Ga-Zn-O in the amorphous phase (Ga:Zn at. ratio 1:2), O atom (bonded to 1 Ga and 3 Zn; 3.98 Å from the defect) at an O vacancy (charge +2; the missing O was bonded to 4 Zn; nearest metals Zn at 2.2 Å, Zn at 2.6 Å, Zn at 2.8 Å, Ga at 3.1 Å and Zn at 3.3 Å)
functional: LAK on r2SCAN geometries
remark: such values missed their lab check; a learned potential made the glass; includes a lasting rearrangement of the glass
¹⁷O quadrupolar coupling constant C_Q: -2.06 MHz

In-Ga-O in the amorphous phase (In:Ga at. ratio 3:1), O atom (bonded to 4 In at 2.07 to 2.35 Å), pristine, quenched model 7
functional: r²SCAN
remark: such values missed their lab check; a learned potential made the glass
¹⁷O quadrupolar coupling constant C_Q: 1.96 MHz
asymmetry η_Q of the quadrupole coupling tensor: 0.34

amorphous In-Zn oxide (In:Zn = 1:3), O atom (bonded to 1 In and 3 Zn; 3.84 Å from the defect) (the lower in coupling of 2 such) at an O vacancy (charge +2; the missing O was bonded to 4 Zn; nearest metals Zn at 2.2 Å, Zn at 2.4 Å, Zn at 2.5 Å, Zn at 2.8 Å and Zn at 3.5 Å)
functional: LAK on r2SCAN geometries
remark: such values missed their lab check; a learned potential made the glass
¹⁷O quadrupolar coupling constant C_Q: -2.33 MHz

Ga-Zn-O in the amorphous phase (Ga:Zn at. ratio 2:1), O atom (bonded to 2 Ga and 1 Zn; 3.71 Å from the defect) at interstitial H (charge -1; as a hydroxyl; nearest metals Zn at 2.3 Å, Ga at 2.5 Å, Ga at 3.1 Å, Zn at 3.4 Å and Ga at 3.4 Å)
functional: HSE06 on r2SCAN geometries
remark: such values missed their lab check; a learned potential made the glass; metals trap two of the electrons
¹⁷O quadrupolar coupling constant C_Q: 5.40 MHz

In-Ga-O in the amorphous phase (In:Ga at. ratio 1:1), O atom (bonded to 3 In and 1 Ga; 3.41 Å from the defect) at interstitial H (charge +1; as a hydroxyl; nearest metals In at 2.6 Å, In at 2.6 Å, In at 3.0 Å, In at 3.4 Å and In at 3.4 Å)
functional: LAK on r2SCAN geometries
remark: such values missed their lab check; a learned potential made the glass
¹⁷O quadrupolar coupling constant C_Q: 2.43 MHz

amorphous Ga-Zn oxide (Ga:Zn = 5:1), O atom (bonded to 3 Ga; 3.56 Å from the defect) at an O vacancy holding two H (charge +2; as one H on metal and a hydroxyl; the missing O was bonded to 3 Ga; nearest metals Ga at 1.8 Å, Ga at 1.8 Å, Ga at 2.5 Å, Ga at 3.3 Å and Ga at 3.4 Å)
functional: HSE06 on r2SCAN geometries
remark: such values missed their lab check; a learned potential made the glass
¹⁷O quadrupolar coupling constant C_Q: 4.53 MHz

amorphous Ga-Zn oxide (Ga:Zn = 1:5), O atom (bonded to 4 Zn at 1.93 to 2.08 Å), defect-free, quenched sample 3
functional: HSE06 on r2SCAN geometries
remark: such values missed their lab check; a learned potential made the glass
¹⁷O quadrupolar coupling constant C_Q: 2.33 MHz

amorphous In-Ga oxide (In:Ga = 1:2), O atom (bonded to 2 In and 1 Ga; 3.10 Å from the defect) at an O vacancy (charge 0; the missing O was bonded to 1 In and 2 Ga; nearest metals Ga at 1.5 Å, In at 1.5 Å, Ga at 2.5 Å, Ga at 3.3 Å and In at 3.4 Å)
functional: r²SCAN
remark: such values missed their lab check; a learned potential made the glass
¹⁷O quadrupolar coupling constant C_Q: 5.13 MHz
asymmetry η_Q of the quadrupole coupling tensor: 0.51

a-InGaZnO (In:Ga:Zn = 2:3:1), O atom (bonded to 1 In, 2 Ga and 1 Zn; 2.65 Å from the defect) at interstitial H (charge -1; as H on metal; nearest metals Zn at 1.7 Å, Zn at 2.0 Å, In at 2.4 Å, In at 2.8 Å and Ga at 3.6 Å)
functional: LAK on r2SCAN geometries
remark: such values missed their lab check; a learned potential made the glass; usually not the lowest form at this charge; includes a lasting rearrangement of the glass
¹⁷O quadrupolar coupling constant C_Q: -2.89 MHz

a-InGaZnO (In:Ga:Zn = 3:1:1), O atom (bonded to 2 In and 1 Zn; 3.50 Å from the defect) at an O vacancy with one H 2.2 Å away (charge -1; as H on metal; the missing O was bonded to 2 In and 1 Zn; the metals nearest to the vacant site are In at 1.6 Å, Zn at 1.7 Å, In at 2.4 Å, Ga at 3.3 Å and In at 3.5 Å)
functional: r²SCAN
remark: such values missed their lab check; a learned potential made the glass; it may ionize in a larger cell; metals trap two of the electrons, and in HSE06 such forms are almost never as stable as charge +1
¹⁷O quadrupolar coupling constant C_Q: 4.68 MHz
asymmetry η_Q of the quadrupole coupling tensor: 0.62

a-InGaZnO (In:Ga:Zn = 3:2:1), O atom (bonded to 3 In; 3.47 Å from the defect) at interstitial H (charge -1; as a hydroxyl; nearest metals Ga at 2.3 Å, Ga at 2.5 Å, In at 2.6 Å, In at 3.1 Å and In at 3.2 Å)
functional: LAK on r2SCAN geometries
remark: such values missed their lab check; a learned potential made the glass; metals trap two of the electrons, and in HSE06 such forms are almost never as stable as charge +1; includes a lasting rearrangement of the glass
¹⁷O quadrupolar coupling constant C_Q: 5.16 MHz

In-Ga-O in the amorphous phase (In:Ga at. ratio 1:5), O atom (bonded to 1 In and 2 Ga; 3.50 Å from the defect) at interstitial H (charge -1; as H on metal; nearest metals Ga at 1.5 Å, Ga at 3.0 Å, Ga at 3.0 Å, Ga at 3.2 Å and Ga at 3.3 Å)
functional: LAK on r2SCAN geometries
remark: such values missed their lab check; a learned potential made the glass; usually not the lowest form at this charge
¹⁷O quadrupolar coupling constant C_Q: 5.62 MHz

a-InGaZnO (In:Ga:Zn = 5:1:3), O atom (bonded to 2 In and 2 Zn; 3.63 Å from the defect) at interstitial H (charge +1; as a hydroxyl; nearest metals Ga at 2.3 Å, In at 2.5 Å, Ga at 2.8 Å, In at 2.9 Å and Zn at 3.0 Å)
functional: HSE06 on r2SCAN geometries
remark: such values missed their lab check; a learned potential made the glass; includes a lasting rearrangement of the glass
¹⁷O quadrupolar coupling constant C_Q: 2.85 MHz

a-InGaZnO (In:Ga:Zn = 2:1:1), O atom (bonded to 3 In and 1 Ga; 2.51 Å from the defect) at an O vacancy (charge +2; the missing O was bonded to 1 In, 2 Ga and 1 Zn; nearest metals In at 1.9 Å, Ga at 2.2 Å, Zn at 2.2 Å, Ga at 2.3 Å and Zn at 2.9 Å)
functional: LAK on r2SCAN geometries
remark: such values missed their lab check; a learned potential made the glass
¹⁷O quadrupolar coupling constant C_Q: 4.28 MHz

In-Zn-O in the amorphous phase (In:Zn at. ratio 1:5), O atom (bonded to 4 Zn; 3.02 Å from the defect) at an O vacancy holding one H (charge -1; as H on metal; the missing O was bonded to 4 Zn; nearest metals Zn at 1.9 Å, Zn at 1.9 Å, Zn at 2.0 Å, Zn at 2.5 Å and In at 3.0 Å)
functional: r²SCAN
remark: such values missed their lab check; a learned potential made the glass; it may ionize in a larger cell; metals trap two of the electrons, and in HSE06 such forms are almost never as stable as charge +1
¹⁷O quadrupolar coupling constant C_Q: -1.15 MHz
asymmetry η_Q of the quadrupole coupling tensor: 0.84

a-InGaZnO (In:Ga:Zn = 2:1:2), O atom (bonded to 2 Ga and 1 Zn at 1.84 to 1.98 Å), pristine, quenched model 7
functional: HSE06 on r2SCAN geometries
remark: such values missed their lab check; a learned potential made the glass
¹⁷O quadrupolar coupling constant C_Q: 4.12 MHz